* gas-phase reaction VCp2 → VCp + Cp: PBE0-D3(BJ) V-C internuclear distance to the outgoing ligand in the undissociated reactant 2.267 Å, total Wiberg-Mayer bond index to the leaving ligand 1.17, Σq_Bader over the atoms of the leaving ligand, reactant state -0.61 e, D<sub>e</sub> (frozen fragment geometries) 518 kJ/mol